First-principles data

Calculations on Cr₃SeCl₇ (space group P3m1) (u: 7.0, double counting: following, kelvin: 600) with PBEsol+DMFT at 600 K with U = 7 eV and no U on the anions yield a magnetic ions' share of the states at the poorer edge of the gap by DMFT, taken as 0 if there is no gap or a wide band sets it of 55 %.
With PBEsol+DMFT at 600 K with U = 5.1 eV and a fixed double counting, we obtain for LiV₃S₆ (space group P-1) (u: 5.1, double counting: fixed, kelvin: 600) a magnetic ions' share of the states at the poorer edge of the gap by DMFT, taken as 0 if there is no gap or a wide band sets it of 0.0 %.
Calculations on FeVO₃ (space group R-3) (double counting: following, kelvin: 600) with PBEsol+DMFT at 600 K yield a magnetic ions' share of the states at the poorer edge of the gap by DMFT, taken as 0 if there is no gap or a wide band sets it of 75 %.
With PBEsol+DMFT at 600 K, we obtain for MnB₂O₄ (space group C2/c) (double counting: following, kelvin: 600) a magnetic ions' share of the states at the poorer edge of the gap by DMFT, taken as 0 if there is no gap or a wide band sets it of 62 % and a mean lasting moment of the Mn atoms by DMFT of 4.9 μB.